Computed values

With r2SCAN on r2SCAN+rVV10 geometries, we obtain for a surface Ru atom (bonded to H and 9 Ru; level with the adsorbate-free surface's top heavy atom; one of 2 alike) beside reacted SiH2(NMe2)2 (split into C4H13N2Si (on Ru) and H (on Ru)) on uncovered (0001) face of ruthenium (0.99 nm⁻² coverage) (remark: other products may be lower) a ground-state partial charge on Ru from Bader analysis of 0.00 e and a Q_Bader of Ru (final state, incl. core-hole charge) of -0.28 e.